DFT results

Task: estimate the HISS result for N on O's site near the interface of amorphous SiO2 on amorphous InGaZnO4 (model 2) (1.5 Å into the amorphous InGaZnO4 from interface 1) (remark: one site in one model; the same calculation in HSE06 missed its lab check).
Answer: (+1/0) charge transition level above the VBM of amorphous InGaZnO₄ 2.47 eV